Calculated properties

- B9 Cr2 P13 (R3m): DFT-HSE06 calculated least direct gap 0.74 eV, density 3.43 g/cm³
- Al1 Cs2 Mo4 Ni1 O16 (P-1), (1 0 -1) facet, on: anion: r2SCAN+U adsorption energy of H on an anion -1.86 eV
- In1 Ni1 Sn1 (F-43m), (1 1 1) facet, slab: large: DFT-r2SCAN adsorption energy of COOH by r2SCAN -1.03 eV, adsorption energy of HCOO by r2SCAN -1.56 eV, adsorption energy of COOH less that of HCOO by r2SCAN 0.53 eV
- Bi1 Ca2 Mn1 O6 (Cmc21): HSE06 (on a learned potential's structures, which DFT didn't relax again where its forces were small, with any size correction from that potential's own relaxations, and in HSE06's lattice) migration barrier for interstitial Cu along the easiest path, by HSE06 0.38 eV
- V5B12 (R-3m), (10-14) surface: DFT-r2SCAN surface energy 3.08 J/m2
- CsZnScSe3 (Cmcm): DFT-HSE06 calculated band gap 2.68 eV
- Co5 Fe4 (I4/mmm): DFT-r2SCAN shear modulus 111 GPa, Young's modulus 281 GPa
- Al1 O6 Ta2 (Cmmm): DFT-r2SCAN volume 10.7 Å³/atom
- Cr1 Ho2 O6 (C2/c): DFT-r2SCAN density 7.35 g/cm³, energy above competing phases 35 meV/atom
- TiRe2Si2 (I4/mmm): DFT-r2SCAN shear modulus 182 GPa, Young's modulus 442 GPa
- Bi12 O20 Ru1 (R3): DFT-HSE06 calculated band gap 2.35 eV
- Be1 Co2 Zn1 (P4/mmm), spin-unpolarized: DFT-r2SCAN density 8.01 g/cm³, cohesive energy 3.65 eV/atom, states at Fermi level 1.351 per eV per atom
- Fe2 Mg7 O9 (C2/m): r2SCAN+U volume 9.5 Å³/atom
- FeReO5 (Cc): r2SCAN+U+rVV10 largest atomic moment 3.63 μB, magnetisation 0.00 T, lead of parallel spins over the best other order -268.1 meV per magnetic atom
- O3 Pa1 Tl1 (Fd-3m): DFT-r2SCAN formation energy -2.92 eV/atom
- Ba2CuHfPO3 (P4/nmm): DFT-HSE06 calculated least direct gap 0.37 eV, calculated band gap with spin-orbit coupling 0.33 eV
- Eu1 Hf1 S3 (Pnma): DFT-HSE06 calculated band gap 1.22 eV
- Ba3 F3 Hf3 O8 Rb1 (P4/nmm): DFT-HSE06 calculated least direct gap 5.48 eV
- Cu5Si (pentacopper silicide) (C2/m): DFT-r2SCAN formation energy -0.03 eV/atom
- Cs1 O2 Sc1 (P63/mmc): r2SCAN+rVV10 volume 15.9 Å³/atom
- La1 N3 O7 Sr5 V2 (P21): DFT-HSE06 calculated least direct gap 2.15 eV
- Ag1 Se2 Tm1 (P212121): DFT-r2SCAN (remark: 4f moments left out) net magnetic moment 0.00 μB/atom
- N4 Ta3 W1 (P-6m2), (11-20) facet: DFT-PBEsol work function 4.72 eV
- Fe3 Os4 Ru1 (Amm2): DFT-r2SCAN largest atomic moment 2.54 μB, magnetisation 0.00 T, size of the spin polarisation at Fermi level 0.00 %, lead of parallel spins over the best other order -197 meV per magnetic atom
- N7 Ti6 (Cm): DFT-r2SCAN density 4.91 g/cm³, energy above competing phases 38 meV/atom, cohesive energy 6.54 eV/atom, states at Fermi level 0.27 per eV per atom
- Ag1 Sn1 Yb1 (P-6m2): DFT-r2SCAN formation energy -0.58 eV/atom
- Al4 Mo1 (Im-3m): DFT-r2SCAN net magnetic moment 0.00 μB/atom
- Au1 K3 O2 (P41212): DFT-r2SCAN calculated band gap 2.54 eV
- Ag3 In2 Mn1 (Pm): DFT-r2SCAN net magnetic moment 0.00 μB/atom
- Ac4 As1 P3 (Pm-3m): r2SCAN+rVV10 calculated band gap 0.32 eV
- KHf8B18 (P6/mmm): DFT-r2SCAN shear modulus 182 GPa, Young's modulus 424 GPa
- Bi2 Ir1 (P31m): DFT-r2SCAN density 12.73 g/cm³, energy above competing phases 44 meV/atom, cohesive energy 3.91 eV/atom, states at Fermi level 0.33 per eV per atom